Simulation summary

Compound	Space group	System	Method	Result
Hg3Te5Zn2	Cm, no. 8	Cl-for-Te substitution (Cl_Te) (site 4 of 5), 1 out of 15	DFT (r2SCAN)	lattice constant a 8.016 Å; cell parameter along the b axis 4.484 Å; c 18.86 Å; average distance from the dopant site to its 4 nearest neighbors 3.187 Å; change in average atomic volume 2.791 %
Se4TeZr	P2/m, no. 10	Hf-for-Zr substitution (Hf_Zr), 1 out of 4	r2SCAN+D3(BJ)	lattice constant a 6.137 Å; cell parameter along the b axis 3.849 Å; c 6.804 Å; average distance from the dopant site to its 6 nearest neighbors 2.679 Å; change in average atomic volume -0.187 %